DFT results

Formula & Space group & Functional & Volume per atom [Å3/atom] \\
\hline
Sc$_{4}$NiRh$_{2}$Pd & R-3m & r²SCAN & 16.7 \\